First-principles data

Q: What does transition-state theory on r²SCAN+rVV10 (no better than guessing on published processes) give for the initial uptake of Co(CO)3(NO) with no inhibitor on uncovered TiN(100) vs. amorphous Si₃N₄ functionalized with NH₂ at 4.3/nm² and NH at 4.3/nm² (precursor gas at 10 Pa) (remark: this method missed its lab check on sticking probabilities; first steps on ideal surfaces, not a film's selectivity; one patch of a glass that a learned potential made; the reference surface relaxed to a lower form; the slab has a lower form; this approach missed its lab check on selectivity; uptake on TiN(100) may be too high)?
A: The decades of uptake selectivity, TiN(100) over Si₃N₄, at 150 °C is 11.8, the decades of uptake selectivity, TiN(100) over Si₃N₄, at 250 °C is 10.4 and the decades of uptake selectivity, TiN(100) over Si₃N₄, at 350 °C is 9.3.